Within PBEsol, D022 vanadium trialuminide (uniaxially strained by -0.8% along [110]) is found to have an avg. transverse strain εT of 0.091 %. wurtzite AlN in P63mc (-0.75% uniaxial strain along [11-20]) was studied in PBEsol, where its avg. transverse strain εT equals 0.190 %. Within r2SCAN, rhombohedral C2HfSi in No. 160 (uniaxially strained by -1% along [0001]) is found to have an avg. transverse strain εT of 0.255 %. tetragonal B2NP in No. 115 (uniaxially strained by +4.5% along [001]) was studied in r2SCAN, where its avg. transverse strain εT equals -0.755 %. 6H-silicon carbide in No. 186 (uniaxially strained by +0.8% along [0001]) was studied in PBEsol, where its avg. transverse strain εT equals -0.073 %. tetragonal SrC2 in I4/mmm (-2% uniaxial strain along [110]) was studied in r2SCAN, where its avg. transverse strain εT equals 0.257 %. Within PBEsol, Ruddlesden-Popper strontium orthotitanate (uniaxially strained by -1% along [001]) is found to have an avg. transverse strain εT of 0.264 %. rhombohedral AsB2Sb in No. 160 (uniaxially strained by -1.5% along [0001]) was studied in PBEsol, where its avg. transverse strain εT equals 0.199 %. Within PBEsol, rhombohedral antimony in No. 166 (uniaxially strained by -0.5% along [1-100]) is found to have an avg. transverse strain εT of 0.173 %. Within PBEsol, zeta′-Au5Sn (uniaxially strained by +0.8% along [0001]) is found to have an avg. transverse strain εT of -0.278 %. rhombohedral sodium indate in No. 166 (uniaxially strained by -0.5% along [0001]) was studied in PBEsol, where its avg. transverse strain εT equals 0.077 %. Within PBEsol, tetragonal HgMgS2 in No. 115 (uniaxially strained by -1% along [001]) is found to have an avg. transverse strain εT of 0.398 %. trigonal lithium zirconium nitride in No. 164 (uniaxially strained by +1% along [11-20]) was studied in PBEsol, where its avg. transverse strain εT equals -0.197 %. Within PBEsol, AlB2-type niobium diboride (uniaxially strained by +0.5% along [0001]) is found to have an avg. transverse strain εT of -0.126 %. Within PBEsol, tetragonal InN2Sc in No. 115 (uniaxially strained by +1.2% along [001]) is found to have an avg. transverse strain εT of -0.475 %. hexagonal ReB2 in P63/mmc (+1% uniaxial strain along [0001]) was studied in PBEsol, where its avg. transverse strain εT equals -0.145 %. Within PBEsol, trigonal AlBaHSi in No. 156 (uniaxially strained by -2.4% along [0001]) is found to have an avg. transverse strain εT of 0.412 %. Within PBEsol, wurtzite zinc telluride (uniaxially strained by +2.4% along [0001]) is found to have an avg. transverse strain εT of -0.506 %. tetragonal YC2 in I4/mmm (-2% uniaxial strain along [001]) was studied in PBEsol, where its avg. transverse strain εT equals 0.160 %. trigonal Al3Pt2 in No. 164 (uniaxially strained by +0.5% along [0001]) was studied in PBEsol, where its avg. transverse strain εT equals -0.133 %. Within PBEsol, tetragonal CdSe2Zn in No. 115 (uniaxially strained by -2% along [001]) (remark: doubtful) is found to have an avg. transverse strain εT of 0.776 %. tetragonal SeTeZn2 in No. 115 (uniaxially strained by +3% along [001]) was studied in PBEsol, where its avg. transverse strain εT equals -1.060 %. Within PBEsol, trigonal Al2N3Sc in No. 156 (uniaxially strained by +3% along [0001]) is found to have an avg. transverse strain εT of -0.575 %. L1₁-ordered CuPt (uniaxially strained by +4.5% along [0001]) was studied in PBEsol, where its avg. transverse strain εT equals -1.062 %.